Calculated properties

hexagonal Hf2SiC (P63/mmc, No. 194), (10-11) slab by r²SCAN => work function 3.92 eV
orthorhombic GaCuCa (Pnma, No. 62) by r²SCAN => volume 19.3 Å³/atom
tetragonal BiHf (P4/nmm, No. 129), (001) slab by optB86b-vdW => surface energy 0.27 J/m2
ReB2-type OsB2 by r²SCAN => density 12.97 g/cm³, energy above competing phases 13 meV/atom, cohesive energy 7.01 eV/atom, states at Fermi level 0.31 per eV per atom [experiment: OsB2 (orthorhombic, Pmmn): density = 12.83 g/cm³ (theoretical density from lattice)]
rutile-type ZrO2 (P42/mnm) by r2SCAN+rVV10 => density-of-states mass of the electrons 2.36 mₑ, density-of-states mass of the holes 1.92 mₑ, electrons' least distance to the next band, among the states near their edge 0.00 eV, electron mass in the lightest direction 0.84 mₑ, electron mass in the heaviest direction 1.06 mₑ, distance from the electrons' edge to the other spin's 0.00 eV
cubic TaAg3S4 (P-43m, No. 215) by r²SCAN => density 5.57 g/cm³, energy above competing phases 27 meV/atom, cohesive energy 4.10 eV/atom
monoclinic Al3Zr4La2C3 (C2/m, No. 12) by r²SCAN => volume 19.0 Å³/atom
tetragonal CoSbO4 (I41md, No. 109) by r2SCAN+U => mass that the first step gives off as O2 2.2 %
YFe4B (P6/mmm) by r²SCAN => bulk modulus 149 GPa
trigonal Co14Fe6CsAs6 (P-3m1, No. 164) by r²SCAN => largest atomic moment 2.84 μB, magnetisation 1.23 T, size of the spin polarisation at Fermi level 32 %, lead of parallel spins over the best other order 41 meV per magnetic atom
BaRh4Si3 (P4/mmm) by r²SCAN => shear modulus 56 GPa, Young's modulus 139 GPa
MgBe3Te2Se2 (Pmn21) by HSE06 => calculated band gap 3.30 eV
K2Sc6Se6S3 (P-31m) by r²SCAN => shear modulus 29 GPa, Young's modulus 72 GPa
L21 AlVCo2 by r²SCAN => density 6.95 g/cm³, energy above competing phases -81 meV/atom, cohesive energy 4.87 eV/atom, states at Fermi level 0.28 per eV per atom
α-Ga2O3 (R-3c), (0001) surface by r2SCAN+rVV10 => surface energy 1.48 J/m2
orthorhombic Ca27Po2S25 (Immm, No. 71) by HSE06 => calculated band gap 2.61 eV
hexagonal La2O3 (P63mc, No. 186) by r²SCAN => share of the equilibrium shape on its main form of face 56 %, elongation of the equilibrium shape 1, formation energy of a 5 nm particle -3.511 eV per atom
triclinic Al16Os2Re14Si16H (P1, No. 1), spin-restricted by r²SCAN => volume 13.2 Å³/atom
rhombohedral RhAlF6 (R32, No. 155), (10-11) slab by r²SCAN => adsorption energy of CO by the try's functional -2.44 eV, length of the adsorbed CO's bond 1.126 Å
Pr2Ti3O9 (P-3c1) by r²SCAN (remark: 4f moments left out) => magnetic moment 0.00 μB/atom
LiMgAlTeO6 (R3) by r²SCAN => volume 9.7 Å³/atom
ThNi (Cmcm) by r²SCAN (remark: the magnetic order is undecided) => magnetic moment 0.07 μB/atom
orthorhombic Zr2B3 (Cmcm, No. 63) by r²SCAN => density 6.17 g/cm³, energy above competing phases 28 meV/atom, cohesive energy 6.92 eV/atom, states at Fermi level 0.34 per eV per atom
orthorhombic Tl2Cd3ZnO10B2 (Pbam, No. 55) by r²SCAN => volume 12.3 Å³/atom